Simulation summary

La$_{2}$CuP$_{2}$O [C2/m, no. 12] / DFT (r2SCAN) / Pugh's ratio B/G 2.13 / longitudinal acoustic velocity 5.09 km s⁻¹ / shear wave velocity 2.73 km s⁻¹ / average sound velocity 3.05 km s⁻¹ / θ$_{Debye}$ 334 K / κ$_{min}$ 0.79 W/m-K
BaV$_{3}$O$_{8}$ [P-1, no. 2] / r2SCAN+U / Pugh's ratio B/G 1.49 / longitudinal acoustic velocity 4.78 km s⁻¹ / shear wave velocity 2.84 km s⁻¹ / average sound velocity 3.14 km s⁻¹ / θ$_{Debye}$ 395 K / κ$_{min}$ 1.0 W/m-K
La$_{5}$Si$_{2}$P$_{2}$ [Cmce, no. 64] / r2SCAN+rVV10 (remark: metallic, and in good metals electrons carry most of the heat) / Pugh's ratio B/G 2.30 / longitudinal acoustic velocity 4.42 km s⁻¹ / shear wave velocity 2.32 km s⁻¹ / average sound velocity 2.59 km s⁻¹ / θ$_{Debye}$ 258 K / κ$_{min}$ 0.56 W/m-K
MnZr$_{4}$S$_{8}$ [F-43m, no. 216] / DFT (r2SCAN) (remark: metallic, and in good metals electrons carry most of the heat) / Pugh's ratio B/G 2.62 / longitudinal acoustic velocity 4.85 km s⁻¹ / shear wave velocity 2.44 km s⁻¹ / average sound velocity 2.74 km s⁻¹ / θ$_{Debye}$ 288 K / κ$_{min}$ 0.68 W/m-K